Calculated properties

Ta$_2$NbGa$_2$(100) surface [P4/mbm], 13.7 Å film; DFT-LDA; work function 4.61 eV
Mo3Co2NiSi3 [P3m1], (11-20) surface, 3.8 Å film; DFT (PBEsol); work function 4.39 eV
Ta$_4$Nb$_5$(100) surface [I4/mmm], 14.7 Å film; DFT (PBEsol); work function 3.76 eV
FeN$_2$(010) surface [Pnnm], 4.6 Å film; TM; work function 4.44 eV
NbRh, (101) film, about 11 Å thick, with V for the outermost Nb; HSEsol (remark: doubtful: the cells may differ in a second way, such as a distortion that only some of them made, so their differences needn't come from the stated change); work function 4.28 eV
TaMo$_3$S$_4$Se$_4$, N dopant on a S site (NS) (site 2 of 4) in a sheet, 1 in 12; r2SCAN meta-GGA (remark: doubtful); work function 5.56 eV
AuSn [Pnma], (001) surface, 5.6 Å film; r2SCAN meta-GGA; work function 4.39 eV
Ru2IrSi3 [P4/mmm], (110) surface, 6.3 Å film; TM; work function 4.88 eV